Simulation summary

compound & symmetry & system & theory & remark & result \\
\hline
Al0.67Sc0.33N (wurtzite), Zn content 8.33% and Si content 8.33% of cation sites & - & stress-free, one quasi-random Al24Sc16Si4Zn4N48 cell & DFT-PBEsol & not checked against measurements & a 3.259 Å; lattice constant c 5.003 Å \\
gas-phase reaction TiCp(OMe)3 + H2O → Ti(OH)(OMe)3 + CpH & - & - & ωB97M-V//PBE0-D3(BJ) & not checked against measurements & enthalpy of reaction at 298 K 7.6 kJ mol⁻¹; Gibbs free energy of reaction at 298 K and 1 bar -9 kJ mol⁻¹; Gibbs free energy of reaction at 500 K and 1 bar -19 kJ mol⁻¹; Gibbs free energy of reaction at 700 K and 1 bar -28 kJ mol⁻¹ \\
Ge & Fd-3m & interstitial Ge at the 90° Shockley partial, Burgers vector 1/6⟨112⟩, line along ⟨110⟩, glide plane (111), core structure: glide set, with the double-period reconstruction, one defect per 16.1 Å of line & DFT-r2SCAN & - & distance r from the core center, most stable site, charge state 0 0.2 Å; excess Voronoi volume, in the undecorated dislocation core, of the lowest-energy site for defect charge 0 1.4 % \\
thiophene adsorbed on Ru(0001), with a quarter layer of O in hcp hollows (2×2) & - & coverage 0.99 per nm², intact & r2SCAN+rVV10 & not checked against measurements; partly dissociated, with a bond stretched by over 18%; a bond of the surface opens & electronic adsorption energy ΔE_ads, exothermic negative -1.74 eV \\
Zr-alloyed polar Pca2₁ HfO2 with Zr on 50% of cation sites & - & stress-free, one quasi-random Hf16Zr16O64 cell, single domain, axis 1 the long one and 3 along the polarization as counted from fluorite & DFT (LDA) & not checked against measurements & e33 piezoelectric coefficient -1.61 C/m2; e31 piezoelectric coefficient -1.24 C/m2; e32 piezoelectric coefficient -1.52 C/m2; e15 piezoelectric coefficient -0.17 C/m2; e24 piezoelectric coefficient 0.74 C/m2 \\
unsupported 5-cation-layer ZrO2 (-111) slab cleaved from the monoclinic P21/c phase & - & with 4 × (O replaced by NH) on each face per 44 Å² cell & PBEsol on r2SCAN+rVV10 geometries & not checked against measurements & specific surface energy (mean of both faces, relative to the crystal and free NH3 and H2O at 0 K) 2.6 J m⁻²; relative energy (references: monoclinic P21/c bulk, free NH3 and free H2O, 0 K) 725.7 meV per cation; energy per O-to-NH exchange on the clean film by reaction with NH3 and loss of H2O (products minus reactants) 1.065 eV \\
SiH3OC(CH3)(CHC(CH3)(O))* → SiH2OC(CH3)(CHC(CH3)(O))* + H* on the Si-terminated IrSi(011) surface (b < a < c) & - & - & harmonic transition-state theory on rev-vdW-DF2 & this method missed its lab check on barriers; the saddle has no imaginary mode on a rigid slab; it probably has a faster way to split; the saddle is mainly another motion than the bond's breaking & log10 kb (s⁻¹ per site, unit coverages) at 300 °C -5.5; log10 of the reactive sticking coefficient at 300 °C 0.0 \\
the reaction Al(CH3CH(CH2)CH3)F* → AlF* + CH3CH(CH2)CH3* on Al/Ir-terminated IrAl(110) & - & - & rev-vdW-DF2 & - & transition-state Al–C bond length for the bond being broken 2.67 Å; transition-state imaginary-mode wavenumber with immobile slab atoms, sign dropped 144 cm-1; q_Bader(ads) at the TS 0.56 e; ΔE_ZPE‡ for the forward reaction -0.10 eV \\
amorphous InGaZnO4 (cooled at 3 K/ps) & - & O atom (bonded to 3 In and 1 Zn; 3.36 Å from the defect) at an O vacancy holding one H (charge +1; as H on metal; the missing O was bonded to 1 In, 1 Ga and 2 Zn; nearest metals Ga at 1.9 Å, Zn at 2.1 Å, Zn at 2.5 Å, In at 2.6 Å and Ga at 3.5 Å) & LAK on r2SCAN geometries & such values missed their lab check; a learned potential made the glass; the sign means little, as η is near 1 & electric quadrupole coupling constant C_Q of the O-17 nucleus -1.93 MHz \\
cleavage of the Ga(OAc)2–OAc bond in gas-phase Ga(OAc)3 & - & - & PBE0-D3(BJ)//ωB97X-D3(BJ) & not checked against measurements & BDE at 0 K 4.35 eV \\
amorphous oxide of In and Ga in the atomic ratio 1:1 & - & In atom (bonded to 6 O; 2.85 Å from the defect) at interstitial H (charge -1; as a hydroxyl; nearest metals Ga at 2.3 Å, In at 2.5 Å, In at 2.7 Å, In at 2.7 Å and In at 2.9 Å) & HSE06 on r2SCAN geometries & such values missed their lab check, which had only other elements; a learned potential made the glass; metals trap two of the electrons, and in HSE06 such forms are almost never as stable as charge +1; the sign means little, as η is near 1 & ¹¹⁵In nuclear quadrupole coupling constant (C_Q) -180 MHz \\
the gas-phase dissociation InCl2(Me-amd)⁺ → InCl2⁺ + Me-amd & - & Me-amd: N,N'-dimethylacetamidinato & ωB97M-V//ωB97X-D3(BJ) & not checked against measurements & energy of dissociation at 0 K 3.52 eV \\
α-Al2O3 & - & substitutional As impurity at the O site (As_O), charge 0, spin 1/2, about C2 symmetry & PBEsol on HSE06 geometries & - & N↑ − N↓ summed over all Al atoms 0.12 electrons; N↑ − N↓ summed over all As atoms 0.55 electrons; N↑ − N↓ summed over all O atoms 0.32 electrons \\
gaseous Zn(SiCl3)Cl & - & name: chloro(trichlorosilyl)zinc & B2GP-PLYP-D3(BJ)//ωB97X-D3(BJ) & not checked against measurements & vertical IE 10.50 eV; IP_ad 9.87 eV; EA_vert 0.15 eV; adiabatic electron affinity 1.26 eV; negative-ion vertical detachment energy 2.41 eV \\
[Ni(NH3)2(H2O)4]²⁺ in aqueous solution & - & octahedral, triplet & ωB97M-V/SMD//B3LYP-D4 with no outer waters & - & Ni–N(NH₃) WBI 0.24; minimum Ni–water Wiberg bond order 0.14; Ni–H₂O Wiberg bond order (highest value) 0.15 \\
reaction AlH3(N(CH3)3)* → AlH3* + N(CH3)3* on Al-terminated θ-CuAl2(001) precovered with 2.2 acac per nm² & - & 1.83 nm² cell, acac: acetylacetonate & RPBE//rev-vdW-DF2 & the layer has a lower arrangement that the search missed; the surface itself rearranges; the layer rearranges into a higher form than its reference, and a lower one may exist; only an estimate, as no saddle converged & ETS relative to the gas-phase reactant 0.92 eV \\
wurtzite AlN & - & Al-site vacancy (V_Al), in its lowest form at each charge & DFT-r2SCAN & not checked against measurements & algebraically smallest eigenvalue of Pij, the elastic dipole tensor, in the -3 charge state with EF at the valence-band edge (positive if the crystal expands) -13.6 eV; intermediate principal component of the defect elastic dipole in charge state -3, Fermi energy at the valence-band maximum, positive for a defect that expands the host 22.0 eV; largest principal value of the elastic dipole tensor in charge state -3 with the Fermi level at the VBM (positive for lattice expansion) 22.0 eV \\
SrCu2Ga & R-3m & r2SCAN structure & LAK & - & a-axis ρ₀λ figure of merit in the constant-mean-free-path approximation 9.07 ×10⁻¹⁶ Ω m²; ρ₀λ product along c (constant mean free path approximation) 52.8 ×10⁻¹⁶ Ω m²; ρ×λ figure of merit (constant mean free path, from the isotropic average of the conductivity tensor) 12.5 ×10⁻¹⁶ Ω m² \\
Ta2N & P-3m1 & randomly placed O atoms on N sites, 12.1 per 100 lattice sites, or 36% of the N sites & LDA on PBEsol geometries & a cell changed shape, which a film might not allow & density of states at the Fermi level 0.42 states/(eV atom) \\
TaCl2Br⁻ formation by electron attachment to gas-phase TaCl2Br2 with loss of a neutral bromine atom & - & - & r2SCAN-D4//ωB97X-D3(BJ) & not checked against measurements & 0 K thermochemical limit for the reaction 2.44 eV \\
CrB4 & Immm & r2SCAN structure, axes a < b < c & LAK + Boltzmann transport with a constant mean free path & the same calculation in r2SCAN missed its lab check; the lattice has imaginary phonons at 295 K in one or more functionals; so anisotropic that a polycrystal's value can lie far from the mean & apparent carrier concentration from the magnitude of the mean Hall coefficient at 295 K 0.754 ×10²² cm⁻³; Hall mobility per nm of mean free path at 295 K 2.39 cm²/(V s) \\
w-Al0.67Sc0.33N(0001) capacitor (Al(111) electrodes, shorted, V = 0) & - & 6 cation planes thick, ordered alloy with zigzag chains of the rarer cation, fcc Al strained to fit the film, abrupt single-domain model & r2SCAN+rVV10 & this method missed its lab check; the film is so thin that its interfaces distort its middle; an electrode reconstructed; includes any change in the interface's bonding & n-type Schottky barrier for P away from the electrode relative to P toward it -0.20 eV; ferroelectric modulation of the electron barrier height after scaling to a thick film (polarisation away from minus towards the electrode) -0.20 eV; effective screening length λ_eff -0.008 Å \\
electron-impact ion-pair formation from gas-phase CH3Cl giving CH2Cl⁺ and H⁻ & - & - & ωB97M-V//ωB97X-D3(BJ) & not checked against measurements & 0 K thermochemical limit for the reaction 12.10 eV \\
fcc Rh & - & substitutional Cr dopant (Cr_Rh) & RPBE & - & m_loc (solute) 1.8 μ_B; ΔM_tot (defective minus pristine cell) 0.7 μ_B \\